Computed values

## non-crystalline In–Ga–Zn oxide with [In]:[Ga]:[Zn] = 1:4:1, Zn atom (bonded to 4 O at 1.92 to 2.08 Å), defect-free, quenched sample 6
HSE06 on r²SCAN geometries results
remark: such values missed their lab check; a learned potential made the glass
⁶⁷Zn quadrupolar coupling constant C_Q: -24.1 MHz

## non-crystalline In–Ga–Zn oxide with [In]:[Ga]:[Zn] = 1:1:4, Zn atom (with a share of the trapped electrons; neighbours O at 2.01, 2.05 and 2.08 Å; nearest metal Zn at 2.44 Å; 4.5 Å from the defect) at interstitial H (charge -1; as a hydroxyl; nearest metals Zn at 2.3 Å, Zn at 2.5 Å, Zn at 2.5 Å, Zn at 2.6 Å and Zn at 2.9 Å)
LAK on r²SCAN geometries results
remark: such values missed their lab check; a learned potential made the glass; metals trap two of the electrons, and in HSE06 such forms are almost never as stable as charge +1; includes a lasting rearrangement of the glass
⁶⁷Zn quadrupolar coupling constant C_Q: 15.5 MHz
quadrupole asymmetry parameter η: 0.60

## amorphous Ga-Zn oxide (Ga:Zn = 1:1), Zn atom (bonded to 4 O; 3.63 Å from the defect) at an O vacancy holding two H (charge 0; as two H on metals; the missing O was bonded to 2 Ga and 1 Zn; nearest metals Ga at 1.7 Å, Ga at 2.9 Å, Ga at 3.1 Å, Zn at 3.6 Å and Ga at 3.7 Å)
HSE06 on r²SCAN geometries results
remark: such values missed their lab check; a learned potential made the glass; includes a lasting rearrangement of the glass
⁶⁷Zn quadrupolar coupling constant C_Q: 23.8 MHz

## amorphous In-Ga-Zn oxide (In:Ga:Zn = 10:1:1), Zn atom (bonded to 4 O; 2.82 Å from the defect) at an O vacancy holding one H (charge -1; as H on metal; the missing O was bonded to 4 In; nearest metals In at 2.0 Å, In at 2.0 Å, In at 2.5 Å, In at 2.5 Å and Zn at 3.4 Å)
HSE06 on r²SCAN geometries results
remark: such values missed their lab check; a learned potential made the glass; it may ionize in a larger cell; metals trap two of the electrons, and in HSE06 such forms are almost never as stable as charge +1
⁶⁷Zn quadrupolar coupling constant C_Q: 20.7 MHz

## non-crystalline In–Ga–Zn oxide with [In]:[Ga]:[Zn] = 5:1:6, Zn atom (bonded to 5 O at 1.97 to 2.20 Å), defect-free, quenched sample 5
HSE06 on r²SCAN geometries results
remark: such values missed their lab check; a learned potential made the glass
⁶⁷Zn quadrupolar coupling constant C_Q: 7.4 MHz

## amorphous In-Ga-Zn oxide (In:Ga:Zn = 3:2:1), Zn atom (bonded to 4 O; 2.29 Å from the defect) at interstitial H (charge -1; as H on metal; nearest metals In at 1.9 Å, In at 1.9 Å, Zn at 2.3 Å, In at 2.7 Å and Ga at 3.3 Å)
LAK on r²SCAN geometries results
remark: such values missed their lab check; a learned potential made the glass; usually not the lowest form at this charge; the sign means little, as η is near 1
⁶⁷Zn quadrupolar coupling constant C_Q: -25.3 MHz

## non-crystalline In–Ga–Zn oxide with [In]:[Ga]:[Zn] = 2:1:2, Zn atom (bonded to 4 O at 1.90 to 2.05 Å), defect-free, quenched sample 7
r2SCAN meta-GGA results
remark: such values missed their lab check; a learned potential made the glass; the sign means little, as η is near 1
⁶⁷Zn quadrupolar coupling constant C_Q: -19.3 MHz
quadrupole asymmetry parameter η: 0.94

## amorphous Ga-Zn oxide (Ga:Zn = 5:1), Zn atom (neighbours O at 1.88, 1.95, 2.00 and 2.07 Å; nearest metal Ga at 2.98 Å; 2.33 Å from the defect) at interstitial H (charge +1; as a hydroxyl; nearest metals Ga at 2.3 Å, Zn at 2.3 Å, Ga at 2.6 Å, Ga at 2.7 Å and Ga at 2.8 Å)
r2SCAN meta-GGA results
remark: such values missed their lab check; a learned potential made the glass; includes a lasting rearrangement of the glass
⁶⁷Zn quadrupolar coupling constant C_Q: 25.2 MHz
quadrupole asymmetry parameter η: 0.62

## non-crystalline In-Zn oxide of metal composition In:Zn = 5:1, Zn atom (bonded to 4 O; 3.71 Å from the defect) at an O vacancy with one H 3.4 Å away (charge -1; as H on metal; the missing O was bonded to 3 In and 1 Zn; the metals nearest to the vacant site are In at 1.7 Å, In at 2.0 Å, In at 2.4 Å, In at 2.5 Å and Zn at 3.7 Å)
r2SCAN meta-GGA results
remark: such values missed their lab check; a learned potential made the glass; the structure isn't a minimum in HSE06; it may ionize in a larger cell; metals trap two of the electrons, and in HSE06 such forms are almost never as stable as charge +1
⁶⁷Zn quadrupolar coupling constant C_Q: 17.2 MHz
quadrupole asymmetry parameter η: 0.52

## amorphous In-Zn oxide (In:Zn = 2:1), Zn atom (bonded to 3 O and 1 H; to 4 O without the defect; 1.75 Å from the defect) at two interstitial H from a split H2 (charge 0; as one H on metal and a hydroxyl; the metals nearest to either H are Zn at 1.6 Å, Zn at 1.7 Å, In at 2.6 Å, Zn at 2.6 Å and In at 2.6 Å)
r2SCAN meta-GGA results
remark: such values missed their lab check; a learned potential made the glass; the sign means little, as η is near 1
⁶⁷Zn quadrupolar coupling constant C_Q: -15.3 MHz
quadrupole asymmetry parameter η: 0.92

## non-crystalline In–Ga–Zn oxide with [In]:[Ga]:[Zn] = 3:1:1, Zn atom (bonded to 4 O; 2.20 Å from the defect) at an O vacancy holding one H (charge -1; as H on metal; the missing O was bonded to 3 In and 1 Zn; nearest metals In at 2.0 Å, Zn at 2.2 Å, In at 2.3 Å, In at 2.3 Å and Ga at 3.0 Å)
HSE06 on r²SCAN geometries results
remark: such values missed their lab check; a learned potential made the glass; it may ionize in a larger cell; metals trap two of the electrons, and in HSE06 such forms are almost never as stable as charge +1; includes a lasting rearrangement of the glass
⁶⁷Zn quadrupolar coupling constant C_Q: -28.5 MHz

## amorphous In-Zn oxide (In:Zn = 1:3), Zn atom (bonded to 4 O; 3.65 Å from the defect) at interstitial H (charge -1; as H on metal; nearest metals Zn at 1.6 Å, In at 1.9 Å, Zn at 2.7 Å, Zn at 3.0 Å and Zn at 3.1 Å)
HSE06 on r²SCAN geometries results
remark: such values missed their lab check; a learned potential made the glass; usually not the lowest form at this charge
⁶⁷Zn quadrupolar coupling constant C_Q: -17.0 MHz

## non-crystalline In-Zn oxide of metal composition In:Zn = 1:1, Zn atom (bonded to 4 O; 3.58 Å from the defect) at an O vacancy (charge +2; the missing O was bonded to 2 In and 2 Zn; nearest metals In at 2.1 Å, In at 2.2 Å, Zn at 2.4 Å, Zn at 2.7 Å and Zn at 3.3 Å)
r2SCAN meta-GGA results
remark: such values missed their lab check; a learned potential made the glass
⁶⁷Zn quadrupolar coupling constant C_Q: 24.6 MHz
quadrupole asymmetry parameter η: 0.27

## non-crystalline In–Ga–Zn oxide with [In]:[Ga]:[Zn] = 4:1:1, Zn atom (with a share of the trapped electrons; neighbours O at 1.98, 2.04 and 2.05 Å; nearest metal Ga at 2.44 Å; 3.76 Å from the defect) at interstitial H (charge -1; as a hydroxyl; nearest metals Zn at 2.4 Å, In at 2.7 Å, In at 3.1 Å, Ga at 3.1 Å and Ga at 3.2 Å)
LAK on r²SCAN geometries results
remark: such values missed their lab check; a learned potential made the glass; it may ionize in a larger cell; metals trap two of the electrons, and in HSE06 such forms are almost never as stable as charge +1; includes a lasting rearrangement of the glass
⁶⁷Zn quadrupolar coupling constant C_Q: 16.5 MHz
quadrupole asymmetry parameter η: 0.37

## non-crystalline In-Zn oxide of metal composition In:Zn = 1:2, Zn atom (bonded to 4 O; 3.55 Å from the defect) at two interstitial H from a split H2 (charge 0; as one H on metal and a hydroxyl; the metals nearest to either H are Zn at 1.6 Å, Zn at 2.4 Å, Zn at 2.4 Å, Zn at 2.5 Å and In at 2.6 Å)
r2SCAN meta-GGA results
remark: such values missed their lab check; a learned potential made the glass
⁶⁷Zn quadrupolar coupling constant C_Q: 41.6 MHz
quadrupole asymmetry parameter η: 0.28

## non-crystalline Ga-Zn oxide of metal composition Ga:Zn = 1:5, Zn atom (bonded to 4 O; 3.57 Å from the defect) at an O vacancy (charge 0; the missing O was bonded to 1 Ga and 2 Zn; nearest metals Ga at 1.5 Å, Zn at 1.5 Å, Zn at 2.2 Å, Zn at 3.2 Å and Zn at 3.6 Å)
HSE06 on r²SCAN geometries results
remark: such values missed their lab check; a learned potential made the glass
⁶⁷Zn quadrupolar coupling constant C_Q: 19.4 MHz

## amorphous In-Ga-Zn oxide (In:Ga:Zn = 1:2:1), Zn atom (bonded to 4 O; 2.92 Å from the defect) at an O vacancy with one H 3.9 Å away (charge -1; as H on metal; the missing O was bonded to 2 Ga and 1 Zn; the metals nearest to the vacant site are Ga at 1.3 Å, Ga at 2.1 Å, In at 2.1 Å, Ga at 3.3 Å and Ga at 3.4 Å)
HSE06 on r²SCAN geometries results
remark: such values missed their lab check; a learned potential made the glass; metals trap two of the electrons, and in HSE06 such forms are almost never as stable as charge +1
⁶⁷Zn quadrupolar coupling constant C_Q: -25.0 MHz

## non-crystalline Ga-Zn oxide of metal composition Ga:Zn = 1:2, Zn atom (bonded to 5 O; 3.98 Å from the defect) at an O vacancy holding one H (charge -1; as H on metal; the missing O was bonded to 1 Ga and 3 Zn; nearest metals Zn at 1.8 Å, Zn at 1.9 Å, Zn at 1.9 Å, Ga at 2.3 Å and Zn at 3.2 Å)
LAK on r²SCAN geometries results
remark: such values missed their lab check; a learned potential made the glass; metals trap two of the electrons, and in HSE06 such forms are almost never as stable as charge +1
⁶⁷Zn quadrupolar coupling constant C_Q: 19.5 MHz

## non-crystalline In–Ga–Zn oxide with [In]:[Ga]:[Zn] = 1:1:2, Zn atom (bonded to 4 O; 4.00 Å from the defect) at an O vacancy holding two H (charge 0; as two H on metals; the missing O was bonded to 1 Ga and 2 Zn; nearest metals Ga at 1.9 Å, Zn at 1.9 Å, Zn at 2.1 Å, Zn at 3.1 Å and Ga at 3.3 Å)
LAK on r²SCAN geometries results
remark: such values missed their lab check; a learned potential made the glass
⁶⁷Zn quadrupolar coupling constant C_Q: 38.4 MHz

## melt-quenched amorphous InGaZnO4 (quench rate 3 K/ps), Zn atom (bonded to 4 O; to 5 O without the defect; 3.60 Å from the defect) at an O vacancy (charge 0; the missing O was bonded to 2 In and 2 Zn; nearest metals In at 1.9 Å, In at 1.9 Å, Zn at 2.2 Å, Zn at 2.3 Å and Ga at 3.4 Å)
LAK on r²SCAN geometries results
remark: such values missed their lab check; a learned potential made the glass
⁶⁷Zn quadrupolar coupling constant C_Q: 29.3 MHz

## non-crystalline In-Zn oxide of metal composition In:Zn = 1:5, Zn atom (bonded to 4 O; 2.54 Å from the defect) at an O vacancy holding two H (charge +2; as one H on metal and a hydroxyl; the missing O was bonded to 4 Zn; nearest metals Zn at 1.7 Å, Zn at 2.0 Å, Zn at 2.2 Å, Zn at 2.6 Å and In at 3.1 Å)
HSE06 on r²SCAN geometries results
remark: such values missed their lab check; a learned potential made the glass; includes a lasting rearrangement of the glass; the sign means little, as η is near 1
⁶⁷Zn quadrupolar coupling constant C_Q: -24.9 MHz

## non-crystalline In–Ga–Zn oxide with [In]:[Ga]:[Zn] = 2:1:3, Zn atom (bonded to 4 O; to 5 O without the defect; 2.74 Å from the defect) at interstitial H (charge -1; as a hydroxyl; nearest metals Ga at 2.3 Å, In at 2.7 Å, Zn at 2.7 Å, In at 2.9 Å and In at 3.0 Å)
HSE06 on r²SCAN geometries results
remark: such values missed their lab check; a learned potential made the glass; the structure isn't a minimum in HSE06; it may ionize in a larger cell; metals trap two of the electrons, and in HSE06 such forms are almost never as stable as charge +1
⁶⁷Zn quadrupolar coupling constant C_Q: -8.4 MHz